Simulation summary

[BEEF-vdW] VTa2MoC3 (space group R3m, #160): formation energy per atom = -0.43 eV per atom
[DD-PBE0+SOC] Bi2WO6 (space group Aea2): computed direct gap E_g,dir = 3.478 eV
[WC] InLa2Ge (space group Fm-3m, #225): N(E) within ~0.2 eV of E_F = 0.836 states/eV per atom, average Fermi velocity = 4.113 10⁵ m/s
[GGA-PBEsol] PbSnGe3Si3 (space group Pm, #6) (remark: without LO-TO splitting): highest Γ-point phonon frequency = 352 cm-1
[LDA] AlAsO4 (space group Cmmm): computed band-gap energy = 1.39 eV
[HSE] TaCr2 (space group Fd-3m), +1.5% biaxial strain in the (111) plane (remark: without LO-TO splitting): highest Γ-point phonon frequency = 405 cm-1
[MACE-MPA-0 (machine-learned potential)] GaAg2CaGe (space group I4mm, #107): lowest optical-branch frequency at the BZ center (negative for an imaginary mode) = 56.94 cm-1
[HSE] AlPdZrLi (space group F-43m, #216): computed direct gap E_g,dir = 1.461 eV
[GGA-PBEsol] L12 Pt3In (space group Pm-3m), -0.8% biaxial strain in the (111) plane (remark: without LO-TO splitting): highest Γ-point phonon frequency = 192 cm-1
[PET-OMat-S (machine-learned potential)] ordered Co3Si0.5Ge0.5 (space group Fm-3m, #225): aggregate shear-wave velocity V_S = 2.580 km/s, Debye temperature from elastic wave velocities = 388.2 K
[optPBE-vdW] Sc2Cu2STe3 (space group C2, #5), biaxially strained by +1% in the (100) plane: atomic volume = 24.2 Å^3/atom
[r²SCAN+SOC] AuGeP2 (space group I-42d, #122): N(E) within ~0.2 eV of E_F = 0.475 states/eV per atom
[MACE-MPA-0 (machine-learned potential)] Pt5Ge (space group C2/m, #12) (remark: without LO-TO splitting): highest Γ-point phonon frequency = 222 cm-1
[RPA@r²SCAN] Al2PN (space group P4/mmm, #123) (remark: doubtful: the cell and its end members may not have kept one structure): excess enthalpy over a mechanical mixture of Fm-3m AlN and Fm-3m AlP = 630.0 meV atom⁻¹
[rev-vdW-DF2] AlMo2Nb (space group Ama2, #40), at the lattice parameters of WMo2Al: N(E) within ~0.2 eV of E_F = 0.679 states/eV per atom
[r²SCAN] CuMgBa (space group P4/nmm, #129): ρλ along the c-axis = 24.11 10⁻¹⁶ Ω m²
[GGA-PBEsol] NaMgBN2 (space group I-4m2): elastic stiffness coefficient c13 = 54.00 GPa, elastic stiffness coefficient c33 = 111.2 GPa, elastic stiffness coefficient c44 = 7.42 GPa, ν (Hill average) = 0.394, polycrystalline P-wave velocity = 6.927 km/s, aggregate shear-wave velocity V_S = 2.902 km/s
[rSCAN] ordered Si0.5Ge0.5 (space group P6_3/mmc, #194): formation energy per atom = 0.47 eV per atom
[r²SCAN] Bi2O2Te (space group I4/mmm, #139), +2% uniaxial strain parallel to [001] (remark: without LO-TO splitting): highest Γ-point phonon frequency = 395 cm-1
[HSE] AuMoZr2 (space group P4/mmm, #123), under +1.5% shear between [100] and [001] (remark: without LO-TO splitting): highest Γ-point phonon frequency = 237 cm-1
[LDA] AuCaSrSb (space group F-43m, #216): atomic volume = 26.1 Å^3/atom
[r²SCAN] Ce2NBi (space group P4/nmm, #129): computed band-gap energy = 0.00 eV
[LDA] Al2Co (space group Fm-3m, #225): elastic stiffness coefficient c44 = 50.47 GPa, ν (Hill average) = 0.316, polycrystalline P-wave velocity = 6.808 km/s, aggregate shear-wave velocity V_S = 3.533 km/s, Debye temperature from elastic wave velocities = 486.1 K
[DD-r²SCANH] HfBaAs2O8 (space group C2/m, #12), at the lattice parameters of BaHfP2O8: computed direct gap E_g,dir = 8.004 eV